DFT (PBE) run on CuO [P42/mmc] finished: density of states within about 0.2 eV of the Fermi level = 0.562 states/eV per atom, mean Fermi velocity = 2.933 10⁵ m/s
DFT-LDA run on ReMoO6 [P4/mmm], +1% biaxial strain in the (001) plane finished: density of states within about 0.2 eV of the Fermi level = 0.155 states/eV per atom, energy relative to the unstrained cell = 5.214 meV/atom, mean in-plane stress, positive in tension = 6.406 GPa
DFT (PBEsol) run on AuBiSSe [R3m] finished: density of states within about 0.2 eV of the Fermi level = 0.214 states/eV per atom, mean Fermi velocity = 6.066 10⁵ m/s
DFT-LDA run on NbSbBr [P-6m2], -1% biaxial strain in the (0001) plane finished: density of states within about 0.2 eV of the Fermi level = 0.685 states/eV per atom
WC run on cubic NbSrO3 finished: density of states within about 0.2 eV of the Fermi level = 0.246 states/eV per atom
DFT (PBEsol) run on Hg3BN3 [P4/mmm] finished: density of states within about 0.2 eV of the Fermi level = 0.211 states/eV per atom, elastic constant C11 = 173.1 GPa, elastic constant C12 = 105.8 GPa, elastic constant C13 = 71.11 GPa, elastic constant C33 = 138.1 GPa, elastic constant C44 = 16.99 GPa
revPBE run on InLi2Sb [P4/mmm], +1.6% biaxial strain in the (001) plane finished: density of states within about 0.2 eV of the Fermi level = 0.295 states/eV per atom
r2SCAN meta-GGA run on SnInAu2 [P4mm], at 4 GPa finished: density of states within about 0.2 eV of the Fermi level = 0.303 states/eV per atom, mean Fermi velocity = 10.94 10⁵ m/s
AM05 run on ordered Sr0.5Ba0.5RuO3 [Fm-3m] finished: density of states within about 0.2 eV of the Fermi level = 0.596 states/eV per atom, spin polarisation near the Fermi level = 14.39 %
DFT (PBEsol) run on TaWC2 [R-3m] finished: density of states within about 0.2 eV of the Fermi level = 0.368 states/eV per atom, mean Fermi velocity = 7.685 10⁵ m/s
DFT (PBEsol) run on Pb2TiReO6 [Fm-3m] (remark: doubtful) finished: density of states within about 0.2 eV of the Fermi level = 0.436 states/eV per atom
DFT (PBEsol) run on RhIr [P-3m1], on the lattice of IrPt finished: density of states within about 0.2 eV of the Fermi level = 1.527 states/eV per atom
DFT (PBE) run on MnKSe2 [C2/c] finished: density of states within about 0.2 eV of the Fermi level = 0.447 states/eV per atom, largest spin moment on one atom = 3.392 μB
optB88-vdW run on Au7Mo [Fm-3m] (remark: doubtful: the run may have ended in a false, metastable or unconverged electronic or spin state) finished: density of states within about 0.2 eV of the Fermi level = 1.274 states/eV per atom, largest spin moment on one atom = 0.000 μB
r2SCAN meta-GGA run on SnAlLa6 [P4/mmm] finished: density of states within about 0.2 eV of the Fermi level = 1.291 states/eV per atom
LDA (VWN) run on Sn2NiCu3Ag2 [Pm] finished: density of states within about 0.2 eV of the Fermi level = 0.347 states/eV per atom
DFT-LDA run on Co3PtSiGe3 [Pm] (remark: doubtful) finished: density of states within about 0.2 eV of the Fermi level = 0.437 states/eV per atom
revTPSS run on face-centered cubic Pt, +0.8% biaxial strain in the (001) plane finished: density of states within about 0.2 eV of the Fermi level = 1.764 states/eV per atom, mean Fermi velocity = 4.313 10⁵ m/s
r2SCAN meta-GGA run on NiCdSe2 [R3m], +1.6% biaxial strain in the (0001) plane, other dimensions held finished: density of states within about 0.2 eV of the Fermi level = 0.477 states/eV per atom, mean Fermi velocity = 3.232 10⁵ m/s, spin polarisation near the Fermi level = -35.96 %, largest spin moment on one atom = 1.229 μB
WC run on L10 IrV [P4/mmm], +1.5% biaxial strain in the (001) plane, other dimensions held finished: density of states within about 0.2 eV of the Fermi level = 1.112 states/eV per atom, mean Fermi velocity = 4.295 10⁵ m/s
r2SCAN meta-GGA run on ZnGeN2 [Ima2], at 10 GPa finished: density of states within about 0.2 eV of the Fermi level = 0.068 states/eV per atom
LDA (VWN) run on ordered Ta0.2Nb0.8C [R-3m], +3% biaxial strain in the (0001) plane (remark: doubtful: the k-mesh, or the interpolation on it, may be too coarse) finished: density of states within about 0.2 eV of the Fermi level = 0.414 states/eV per atom
DFT-LDA run on Sn2NiAu [P-6m2], -1.2% biaxial strain in the (0001) plane finished: density of states within about 0.2 eV of the Fermi level = 0.408 states/eV per atom
PBEsol+SOC run on ordered In0.5Ga0.5Sb [Cm] finished: density of states within about 0.2 eV of the Fermi level = 0.415 states/eV per atom